Calculated properties

formula  space group  case  functional  remark  formation energy [eV]
KAgZrF6  P312  neutral H interstitial, 27-atom cell, from the pure elements  r2SCAN  -  1.22
MgTi3Co4  R-3m, no. 166  neutral Ti-on-Mg antisite (TiMg), 32-atom supercell, elemental reference states  r2SCAN  doubtful: it includes the strain energy of another functional's geometry  -0.96
Ni6BSi2  P31m, no. 157  neutral B-on-Ni antisite (BNi) (12-fold site), 27-atom supercell, elemental reference states  optB88-vdW  doubtful: it includes the strain energy of another functional's geometry  1.48
Ti3TaWC5  R3m, no. 160  neutral Ti vacancy (VTi) (site 2 of 3), 40-atom supercell, elemental reference states  HSE06  doubtful: it includes the strain energy of another functional's geometry  8.01
PtAlO4  I4_1md, no. 109  neutral Pt vacancy (VPt), 24-atom supercell, elemental reference states  HSE06  doubtful: it includes the strain energy of another functional's geometry  10.39
PtAl4Si  R-3m, no. 166  neutral Si self-interstitial (Si(i)), 24-atom supercell, elemental reference states  PBEsol  doubtful  1.31
Ti11Sb5  C2, no. 5  neutral N in an interstitial position (N(i)), 32-atom cell, Sb-rich growth conditions  PBEsol  -  -2.17
Cr2Ti3NbN6  P3m1, no. 156  neutral O in an interstitial position (O(i)), 48-atom supercell, elemental reference states  r2SCAN  -  2.27
Sr4SnO6  R-3c  neutral Sr vacancy (6-fold site), 44-atom cell, from the pure elements  MACE-MPA-0 (machine-learned potential)  -  5.16
YTi2Pd9  P4/mmm, no. 123  neutral Y-on-Pd antisite (YPd) (site 3 of 4), 24-atom supercell, elemental reference states  rev-vdW-DF2  doubtful: it includes the strain energy of another functional's geometry  1.86
Sr3Pd3Si  P-1, no. 2  neutral Pd vacancy (VPd) (next to 3 Si), 28-atom supercell, elemental reference states  r²SCAN+D3(BJ)-ATM+SOC  doubtful: it includes the strain energy of another functional's geometry  2.09
TaNbMoP3  Cm, no. 8  neutral Mo-on-Ta antisite (MoTa), 36-atom supercell, elemental reference states  r²SCAN+SOC  doubtful: it includes the strain energy of another functional's geometry  0.68
Nb3Ru7Ir2  P-4m2, no. 115  neutral Ru vacancy (VRu) (site 4 of 4), 48-atom supercell, elemental reference states  r2SCAN  -  2.38
LaYPS  R3m  neutral Y interstitial, 52-atom cell, from the pure elements  OFR2  doubtful: it includes the strain energy of another functional's geometry  4.37
In4Ga3Sb7  Imm2, no. 44  neutral Ga vacancy (VGa) (site 2 of 3), 28-atom supercell, elemental reference states  HSE06  doubtful: it includes the strain energy of another functional's geometry  2.97
Pt12Pd3Ga  P4/mmm  neutral Pd-on-Pt antisite (site 4 of 5), 32-atom cell, from the pure elements  PET-MAD-S 1.6 (machine-learned potential)  -  -0.12
Zr3TiMo2N6  P-1  neutral N vacancy (next to 2 Mo, 1 Ti and 3 Zr), 36-atom cell, from the pure elements  PBEsol  -  3.19
LaTa3O9  Pnma, no. 62  neutral La self-interstitial (La(i)), 52-atom supercell, elemental reference states  AM05  doubtful: it includes the strain energy of another functional's geometry  -0.35
GaAl2BP4  P3m1  neutral Ga-on-P antisite (next to 1 B), 32-atom cell, from the pure elements  PBEsol  -  2.13
Cd5ZnSe6  P1, no. 1  neutral Se vacancy (VSe) (site 5 of 6), 24-atom supercell, elemental reference states  SCAN+rVV10  doubtful: it includes the strain energy of another functional's geometry  2.92
HfTi2VSi8  P1, no. 1  neutral Si vacancy (Vac(Si)) (next to 2 Hf, 2 Si and 4 Ti), 36-atom supercell, elemental reference states  PBEsol  -  0.93
MgCdZn5O7  R3m, no. 160  neutral Cd-on-Zn antisite (CdZn) (site 1 of 5), 42-atom supercell, elemental reference states  PBEsol  -  1.06
La3Y2Sn3  P6_3/mcm, no. 193  neutral La-on-Y antisite (LaY), 32-atom supercell, elemental reference states  PBEsol  -  0.23
Sc2NiGa  P4/mmm, no. 123  neutral Ni vacancy (VNi), 32-atom supercell, elemental reference states  PBEsol  -  1.37
InGa3Se4Te2  Cm, no. 8  neutral F in an interstitial position (F(i)), 30-atom supercell, elemental reference states  r²SCAN+D4  -  -2.10
Hf2TiTaN  P4/mmm, no. 123  neutral Hf vacancy (VHf), 40-atom supercell, elemental reference states  r2SCAN  -  4.41
Y2Ir3Ga  R-3m  neutral Y vacancy, 24-atom cell, from the pure elements  r²SCAN+D3(BJ)-ATM  -  3.05
AgTlSnF6  P312, no. 149  neutral Ar in an interstitial position (Ar(i)), 27-atom supercell, elemental reference states  r2SCAN  -  0.22
Y5Ir2Sb  Fmmm, no. 69  neutral Sb vacancy (VSb), 32-atom supercell, elemental reference states  r2SCAN  -  3.42
matlockite-type bismuth(III) oxychloride  -  neutral Cl vacancy (VCl), 24-atom supercell, elemental reference states  r²SCAN+D3(BJ)  -  3.82
MgTe  Imm2  neutral Te vacancy, under +0.5% of biaxial strain in the (110) plane, 32-atom cell, Mg-rich  LAK  doubtful: it includes the strain energy of another functional's geometry  1.84
sodium lanthanum titanate  R3, no. 146  neutral Ti-on-Na antisite (TiNa), 40-atom supercell, elemental reference states  HSE06  doubtful: it includes the strain energy of another functional's geometry  0.80